Simulation summary

tetragonal CaPd4Te2 (P42/mnm, no. 136), compare: mixture by LDA against the same mixture relaxed again → formation energy with respect to competing phases (LDA) 0.0 meV/atom
Co3O2(BO3) ludwigite, compare: mixture by LDA against the same mixture relaxed again → formation energy with respect to competing phases (LDA) 60 meV/atom
orthorhombic potassium lithium sulphate (Pna21, no. 33), compare: mixture by LDA against the same mixture relaxed again → formation energy with respect to competing phases (LDA) -3 meV/atom
tetragonal Zr4CuP (P4/mcc, no. 124), compare: mixture by LDA against the same mixture relaxed again → formation energy with respect to competing phases (LDA) 63 meV/atom
monoclinic Sc3ZrO (Cm, no. 8), compare: mixture by LDA against the same mixture relaxed again → formation energy with respect to competing phases (LDA) -20 meV/atom